First-principles data

formula; system; theory; remark; result
Y₂Si₂O₇ in the amorphous state; one Ne atom; PBE0-D3(BJ) on r²SCAN+rVV10 geometries; "not checked against measurements; a learned potential made the glass"; "median activation energy of permeability for 5 model cells (peak of the lowest-barrier path across the glass, gas-phase reference) 2.06 eV; 5-cell median of the bottleneck energy on the easiest diffusion path through the glass, relative to the most stable site 1.95 eV"
TiSi₂O₆ in the amorphous state; one He atom, at one cell's bottleneck, in a ring of 3 Ti, 3 Si and 6 O atoms, centred 2.24 Å from the nearest atom of the undisturbed glass, closest contact He to O 2.38 Å; rev-vdW-DF2 on r²SCAN+rVV10 geometries; "not checked against measurements; a learned potential made the glass"; "ETS − E_gas for permeation (TS: highest point of the easiest path through the glass, gas: free-gas reference state) 0.33 eV; migration barrier from the lowest-energy site to the highest saddle point on the most favorable path through the glass 0.39 eV"
amorphous ZrSiO4; one Ar atom; rev-vdW-DF2 on r²SCAN+rVV10 geometries; "not checked against measurements; a learned potential made the glass"; "median activation energy of permeability for 5 model cells (peak of the lowest-barrier path across the glass, gas-phase reference) 2.70 eV; 5-cell median of the bottleneck energy on the easiest diffusion path through the glass, relative to the most stable site 2.30 eV"
amorphous GeSe2; one NH3 molecule, at one cell's bottleneck, centred 2 Å from the nearest atom of the undisturbed glass, closest contact H to Se 2.40 Å; rev-vdW-DF2 on r²SCAN+rVV10 geometries; "not checked against measurements; a learned potential made the glass; a lower path may be missing; the top is approximate, as no saddle converged"; ETS − E_gas for permeation (TS: highest point of the easiest path through the glass, gas: free-gas reference state) 0.30 eV
GeS₂ in the amorphous state; one HF molecule, at the bottleneck in one periodic cell, closest contact 2.01 Å between H of the gas and S of the glass, opening centred 2.38 Å from the nearest atom of the undisturbed structure; r²SCAN+rVV10; "not checked against measurements; a learned potential made the glass"; "ETS − E_gas for permeation (TS: highest point of the easiest path through the glass, gas: free-gas reference state) -0.08 eV; migration barrier from the lowest-energy site to the highest saddle point on the most favorable path through the glass 0.40 eV; zero-point vibrational energy correction to the permeation barrier height 0.05 eV"